DFT results

Calculations on Cu2O4Sr (I41/a) with r2SCAN+rVV10 yield a crystallographic density D_x of 5.59 g/cm^3, a formation energy with respect to competing phases of -98 meV/atom and a cohesive energy of 4.60 eV/atom.

Calculations on Bi4HfO18Si5 (Pm) (non-spin-polarized) with r2SCANh yield a theoretical lowest direct bandgap of 5.03 eV and a crystallographic density D_x of 6.08 g/cm^3.

With DFT-r2SCAN, we obtain for O3PdS(010) surface (P21/m) (remark: on (010), next to O and Pd) a DFT-r2SCAN energy of side-by-side H2 dissociation products of -1.21 eV.

With DFT-r2SCAN, we obtain for GaIr2Tb2 (C2/c) (remark: 4f moments left out) a magnetic moment per atom of 0.00 μ_B/atom.

With r2SCAN+rVV10, we obtain for BNa3S3 (C2/c) a theoretical E_g of 2.92 eV.

With r2SCAN+U, we obtain for Fe4K2O7 (P-31m) an OH* binding free energy ΔG_OH of 0.73 eV, an OER overpotential of 0.98 V, a Gibbs free energy change for converting adsorbed OH to adsorbed O of 2.21 eV and an absolute deviation of the OH* → O* reaction free energy from 1.6 eV of 0.61 eV.

Calculations on CdOsSc2 (Fm-3m) with DFT-r2SCAN yield a crystallographic density D_x of 8.81 g/cm^3, a formation energy with respect to competing phases of 110 meV/atom, a cohesive energy of 4.69 eV/atom and a Fermi-level density of states of 0.44 per eV per atom.

Calculations on Li9Ru18Sc26 (Cm) with MS2 yield a magnetic moment per atom of 0.00 μ_B/atom.

With DFT-r2SCAN, we obtain for Ge5Li3Sr2 (Ibam) a crystallographic density D_x of 4.49 g/cm^3, a formation energy with respect to competing phases of 95 meV/atom, a cohesive energy of 3.22 eV/atom and a Fermi-level density of states of 0.16 per eV per atom.

Calculations on Cd4MgTe5 (R3m) with r2SCAN+rVV10 yield a magnetic moment per atom of 0.00 μ_B/atom.

Calculations on the (001) surface of LaSnO (P4/nmm) (slab: large) with the study of adsorption in HSE06+D4 (starting from r2SCAN+rVV10's structures) yield an E_ads(H) from HSE06+D4 of -1.03 eV.

With DFT-r2SCAN, we obtain for C3N6Sm2 (C2/m) (remark: 4f levels left out) a theoretical E_g of 2.80 eV.

Calculations on a Bi dopant on a Se site in SSeSi (P21/c) with the study of a defect (r2SCAN+rVV10, against HSE06's band edges) yield an E_f(defect) at E_F = (E_V + E_C)/2 for the most favorable chemical potentials of 1.52 eV.

With DFT-r2SCAN, we obtain for AcAlCa(10-10) surface (P63/mmc) a work function Φ of 2.48 eV.

With r2SCAN+rVV10, we obtain for S4Te2Tl3 (C2/c) an average volume per atom of 28.4 Å3/atom.

With DFT-r2SCAN, we obtain for Pd5SiTi (P4/mmm) a theoretical E_g of 0.00 eV.